Calculated properties

| Formula | Case | Theory | Remark | NQCC C_Q for ¹⁷O [MHz] |
|---|---|---|---|---|
| InGaZnO4 (amorphous, quench rate = 270 K/ps) | O atom (bonded to 1 In, 1 Ga and 1 Zn; 3.30 Å from the defect) at an O vacancy holding two H (charge +2; as one H on metal and a hydroxyl; the missing O was bonded to 1 In, 1 Ga and 2 Zn; nearest metals Ga at 1.8 Å, In at 2.1 Å, Zn at 2.4 Å, Zn at 2.5 Å and In at 3.5 Å) | LAK on r2SCAN geometries | such values missed their lab check; a learned potential made the glass | 5.28 |